triclinic VWO₅ (space group P1) was studied in PET-OMat-S (machine-learned potential), where its V/N equals 13.4 Å³/atom.

monoclinic CaPbBi₂As₂O₁₂ (space group C2) was studied in PBEsol, where its V/N equals 13.8 Å³/atom.

Within PBEsol, BeZn3S4 (space group P-43m) is found to have a V/N of 17.8 Å³/atom.

tetragonal SrPdAgAs₂ (space group P4/nmm) was studied in r2SCAN, where its V/N equals 21.0 Å³/atom.